At the the RPA on a reaction (on r²SCAN's orbitals) level, γ-molybdenum monocarbide in P-6m2 (reaction: uptake_O2) shows an energy released by reactive uptake of O₂ in the random-phase approximation of 5.55 eV per molecule.